| compound | symmetry | system | method | remark | result |
|---|---|---|---|---|---|
| orthorhombic As2 O5 | Fdd2 | neutral oxygen vacancy (VO) (site 1 of 3), supercell of 28 atoms | DFT (PBEsol) | - | mean outward NN displacement Δr around the defect -0.147 Å; displacement d_max of the most displaced host atom 0.192 Å |
| monoclinic Pt1 S1 Se1 | C2/m | two-dimensional crystal, 2-layer-thick film | rev-vdW-DF2 | - | mean NN distance 2.441 Å; vertical distance between the top and bottom atoms 7.787 Å; mean layer spacing 5.139 Å |
| orthorhombic Al2 N5 Sc2 Y1 | Immm | - | DFT (PBEsol) | doubtful: the cell and its end members may not have kept one structure | YSc4N5–YAl4N5 mixing energy (Immm endmembers as reference) 106.2 meV atom⁻¹ |
| monoclinic As1 Mo1 P2 Ta1 W1 | Cm | - | RPBE | - | DOS within ~0.4 eV of E_F 0.415 states/eV per atom |